DFT results

amorphous Al29Ta27Hf25Si19 oxide | r2SCAN with HSE06's shift (remark: a learned potential made the glass) | calculated Tauc gap 5.16 eV | real part of the refractive index at 633 nm 1.862
titanium silicon hafnium oxide glass (Si/(Ti+Si+Hf) = 0.38, Hf/(Ti+Si+Hf) = 0.09) | r2SCAN meta-GGA (remark: a learned potential made the glass) | low-frequency dielectric constant 12.3
Ge–As–Se glass (6 at.% Ge, 33 at.% As and 61 at.% Se) | r2SCAN+rVV10 (remark: a learned potential made the glass) | density 4.334 g cm⁻³ | Young's modulus (Y) 15.1 GPa | CN_avg 2.45 | average bond distance 2.419 Å | formation energy relative to the pure elements -0.0699 eV atom⁻¹
InZnWOx glass (In:Zn:W = 61:24:15) | r2SCAN with HSE06's shift (remark: a learned potential made the glass) | calculated Tauc gap 2.96 eV | real part of the refractive index at 633 nm 2.122
amorphous Sn49Si30Zn15In6 oxide | r2SCAN meta-GGA (remark: a learned potential made the glass) | low-frequency dielectric constant 11.2
AlSiOx glass (Al:Si = 68:32) | r2SCAN meta-GGA (remark: a learned potential made the glass) | energy of formation (E_form) -3.031 eV atom⁻¹
Hf-O-N glass (N/(N+O) = 0.44) | r2SCAN meta-GGA (remark: a learned potential made the glass) | low-frequency dielectric constant 24.4
Ge–Si–Sb–Te glass (6 at.% Ge, 36 at.% Si, 6 at.% Sb and 52 at.% Te) | r2SCAN with HSE06's shift (remark: a learned potential made the glass; this method failed a lab check: Tauc gap, between like materials) | calculated Tauc gap 0.935 eV
La-Al-Zr-O-N glass (cation ratio La:Al:Zr = 51:34:15, N/(N+O) = 0.16) | r2SCAN meta-GGA (remark: a learned potential made the glass) | low-frequency dielectric constant 19.3
SnMgInGaOx glass (Sn:Mg:In:Ga = 37:26:23:14) | r2SCAN with HSE06's shift (remark: a learned potential made the glass) | calculated Tauc gap 2.64 eV | real part of the refractive index at 633 nm 1.972
Si0.534N0.466:H glass (27 at.% H, ρ = 2.230 g/cm³) | r2SCAN+rVV10 (remark: a learned potential made the glass) | Young's modulus (Y) 103 GPa | average bond distance 1.815 Å | formation energy relative to the pure elements -0.611 eV atom⁻¹ | pressure (−Tr(σ)/3) 0.11 GPa
TaZrOx glass (Ta:Zr = 50:50) | r2SCAN meta-GGA (remark: a learned potential made the glass) | low-frequency dielectric constant 21.7
amorphous As36Sb33Te31 | r2SCAN+rVV10 (remark: a learned potential made the glass) | density 5.703 g cm⁻³ | Young's modulus (Y) 27.5 GPa | CN_avg 2.82 | average bond distance 2.737 Å | formation energy relative to the pure elements 0.0738 eV atom⁻¹
In–Ge–Te glass (11 at.% In, 40 at.% Ge and 49 at.% Te) | r2SCAN+rVV10 (remark: a learned potential made the glass) | density 5.636 g cm⁻³ | Young's modulus (Y) 31.0 GPa | CN_avg 3.18 | average bond distance 2.760 Å | formation energy relative to the pure elements -0.0146 eV atom⁻¹
Ge–Sb–S glass (13 at.% Ge, 51 at.% Sb and 36 at.% S) | r2SCAN with HSE06's shift (remark: a learned potential made the glass; this method failed a lab check: Tauc gap, between like materials) | calculated Tauc gap 0.437 eV
zinc indium gallium oxide glass (Zn0.45In0.39Ga0.16O1.275) | r2SCAN meta-GGA (remark: a learned potential made the glass) | low-frequency dielectric constant 16.0
amorphous Co80Nb20 | r2SCAN meta-GGA (remark: a learned potential made the glass) | density 8.914 g cm⁻³ | CN_avg 12.5 | average bond distance 2.596 Å | formation energy relative to the pure elements 0.0781 eV atom⁻¹
amorphous Sb42Ge24Se34 | r2SCAN+rVV10 (remark: a learned potential made the glass) | density 5.369 g cm⁻³ | Young's modulus (Y) 29.1 GPa | CN_avg 2.97 | average bond distance 2.650 Å | formation energy relative to the pure elements -0.0260 eV atom⁻¹
Ge–As–Sb–Se glass (29 at.% Ge, 17 at.% As, 24 at.% Sb and 30 at.% Se) | r2SCAN meta-GGA (remark: a learned potential made the glass) | low-frequency dielectric constant 23.0
As–S glass (34 at.% As and 66 at.% S) | r2SCAN+rVV10 (remark: a learned potential made the glass) | density 2.903 g cm⁻³ | Young's modulus (Y) 12.4 GPa | CN_avg 2.34 | average bond distance 2.252 Å | formation energy relative to the pure elements -0.0402 eV atom⁻¹
AlTiHfOx glass (Al:Ti:Hf = 39:37:24) | r2SCAN with HSE06's shift (remark: a learned potential made the glass) | calculated Tauc gap 4.39 eV | real part of the refractive index at 633 nm 2.054
amorphous Ba30Al28Hf23Sc19 oxide | r2SCAN with HSE06's shift (remark: a learned potential made the glass) | calculated Tauc gap 5.37 eV | real part of the refractive index at 633 nm 1.859
amorphous Ge19As15Se66 | r2SCAN with HSE06's shift (remark: a learned potential made the glass; this method failed a lab check: Tauc gap, between like materials) | calculated Tauc gap 1.72 eV
amorphous Sb33Ge17S50 | r2SCAN with HSE06's shift (remark: a learned potential made the glass; this method failed a lab check: Tauc gap, between like materials) | calculated Tauc gap 0.973 eV
ZrLaTiOx glass (Zr:La:Ti = 54:27:19) | r2SCAN meta-GGA (remark: a learned potential made the glass) | low-frequency dielectric constant 24.3
amorphous Ge17As14Se69 | r2SCAN+rVV10 (remark: a learned potential made the glass) | density 4.219 g cm⁻³ | Young's modulus (Y) 15.1 GPa | CN_avg 2.48 | average bond distance 2.395 Å | formation energy relative to the pure elements -0.113 eV atom⁻¹
As–Sb–Te glass (20 at.% As, 27 at.% Sb and 53 at.% Te) | r2SCAN+rVV10 (remark: a learned potential made the glass) | density 5.697 g cm⁻³ | Young's modulus (Y) 21.0 GPa | CN_avg 2.62 | average bond distance 2.792 Å | formation energy relative to the pure elements 0.0489 eV atom⁻¹
amorphous Hf63Y23Al14 oxide | r2SCAN with HSE06's shift (remark: a learned potential made the glass) | calculated Tauc gap 5.55 eV | real part of the refractive index at 633 nm 2.028
La-Si-Ta-O-N glass (cation ratio La:Si:Ta = 39:39:22, N/(N+O) = 0.23) | a learned potential | density 5.575 g cm⁻³ | total atomic number density 69.31 atoms/nm³ | average cation coordination number 5.647
Co–Fe–B glass (60 at.% Co, 26 at.% Fe and 14 at.% B) | r2SCAN meta-GGA (remark: a learned potential made the glass) | density 8.181 g cm⁻³ | CN_avg 12.3 | average bond distance 2.461 Å | formation energy relative to the pure elements 0.0409 eV atom⁻¹
ZrSiLaOx glass (Zr:Si:La = 67:24:9) | r2SCAN meta-GGA (remark: a learned potential made the glass) | low-frequency dielectric constant 18.1
Si-La-B-Al-O-N glass (cation ratio Si:La:B:Al = 61:23:11:5, N/(N+O) = 0.41) | r2SCAN+rVV10 (remark: a learned potential made the glass) | density 3.739 g cm⁻³ | Young's modulus (Y) 99.6 GPa | average cation coordination number 4.56 | average bond distance 1.983 Å | formation energy relative to the pure elements -2.30 eV atom⁻¹